{"formula": "reaction CH3C(CH3)CHC(CH3)CH3* → Hdmpd* + H* on Ru(10-11)", "case": "Hdmpd: 2,4-dimethyl-1,3-pentadiene", "xc": "r²SCAN+rVV10//rev-vdW-DF2", "remark": "not checked against measurements", "reaction energy (each species adsorbed separately) [eV]": -0.78}
{"formula": "clean Si(001)-2×1, with one P atom just under the site", "case": "reaction BH3(g) → BH2* + H* (dissociative adsorption) at the two atoms of one dimer (bare Si and bare Si), 2.36 nm² cell", "xc": "rev-vdW-DF2//r²SCAN+rVV10", "remark": "not checked against measurements", "reaction energy (from the separated reactants to the product) [eV]": -1.91}
{"formula": "bare (111) face of copper", "case": "reaction [C4H9S]* + MoCl5 → Cl* + [C4H9S]MoCl4 at a full inhibitor layer of butanethiol (bound by BuSH → C4H9S* + ½ H2; 6.1 per nm²), less one molecule per cell,, 1.48 nm² cell", "xc": "r²SCAN+rVV10", "remark": "not checked against measurements", "reaction energy (from the separated reactants to the separated products) [eV]": -0.20}
{"formula": "SiH₂N(CH₃)₂* → N(CH₃)₂* + SiH₂* on Si-terminated RhSi(011) (MnP type, lattice parameters b < a < c)", "xc": "r²SCAN+rVV10//rev-vdW-DF2", "remark": "not checked against measurements", "reaction energy (each species adsorbed separately) [eV]": 0.66}
{"formula": "reaction Ti(N(CH3)2)2(NH)Cl* → Ti(N(CH3)2)2(HCl)N* on N/Ti-terminated TiN(100)", "xc": "r²SCAN+rVV10//rev-vdW-DF2", "remark": "this method puts whole depositions too far uphill", "reaction energy (each species adsorbed separately) [eV]": 5.54}
{"formula": "bixbyite Y₂O₃(111) with a bridging hydroxyl coverage of 3.1 OH/nm²", "case": "reaction OH* + EtSH → SEt* + H2O (surface group's replacement), 1.94 nm² cell", "xc": "HSE06-D3(BJ)//r²SCAN+rVV10", "remark": "not checked against measurements; the product isn't quite the equation's", "reaction energy (from the separated reactants to the separated products) [eV]": -0.54, "reaction energy (from the separated reactants to the adsorbed products, before desorption) [eV]": -1.08, "desorption energy of the gaseous product [eV]": 0.55}
{"formula": "otherwise H-covered Ge(110)", "case": "reaction SiH2CH3* → SiH* + CH4(g) (elimination from an adsorbed fragment; the group's CH3 leaves with one of its own H atoms) at two bonded surface atoms (Ge-SiH2CH3 and Ge-H), 1.36 nm² cell", "xc": "ωB97M-V//r²SCAN+rVV10", "remark": "not checked against measurements", "reaction energy (to the separated products) [eV]": 2.01, "reaction energy (to the adsorbed products, before desorption) [eV]": 1.85, "desorption energy of the gaseous product [eV]": 0.16}
{"formula": "the reaction CCCCC* → CCC* + C2* on Al-terminated Al3Ta(110)", "xc": "rev-vdW-DF2", "remark": "not checked against measurements", "reaction energy (each species adsorbed separately) [eV]": -0.95}
{"formula": "amorphous Si₃N₄, surface groups: 4.3 NH₂/nm² + 4.3 NH/nm²", "case": "reaction NH2* + CF3COOH → O2CCF3* + NH3, 1.16 nm² cell", "xc": "ωB97M-V//r²SCAN+rVV10", "remark": "not checked against measurements; its edge-sharing tetrahedra may be unusually reactive; one patch of a glass that a learned potential made; the slab has a lower form", "reaction energy (from the separated reactants to the adsorbed products) [eV]": -1.30, "reaction energy (from the separated reactants to the separated products) [eV]": -0.81, "desorption energy of the gaseous product [eV]": 0.49}
{"formula": "a-SiO₂ with a surface OH coverage of 4.1 per nm²", "case": "reaction O-H* + Hf(NMe2)4 → O-Hf(NMe2)3* + HNMe2 (Hf(NMe2)4 = tetrakis(dimethylamido)hafnium) at a full inhibitor layer of (3-aminopropyl)triethoxysilane (bound by APTES + H* → SiC7H18NO2* + C2H6O; 1.4 per nm²), less one molecule per cell,, 1.45 nm² cell", "xc": "rev-vdW-DF2//r²SCAN+rVV10", "remark": "not checked against measurements; one patch of a glass that a learned potential made; the slab has a lower form", "reaction energy (from the separated reactants to the adsorbed products) [eV]": -1.96, "reaction energy (from the separated reactants to the separated products) [eV]": -1.65}
{"formula": "bond scission of adsorbed MoOBr₂ that gives MoOBr* and Br* on molybdenum (111)", "xc": "rev-vdW-DF2", "remark": "this method puts whole depositions too far uphill", "reaction energy (each species adsorbed separately) [eV]": -0.28}
{"formula": "vitreous SrTiO₃", "case": "reaction Ti-O + H2O → Ti-OH + H-O of one molecule with one Ti-O bond, lowest found in a search over such bonds", "xc": "r²SCAN on r²SCAN+rVV10 geometries", "remark": "the same calculation in r2SCAN+rVV10 missed its lab check on reaction energies; a learned potential made the glass; the search is unsure in glasses with a metal; the attacked bond doesn't fully break", "reaction energy (from the free gas and the empty glass, negative if favourable) [eV]": -1.14}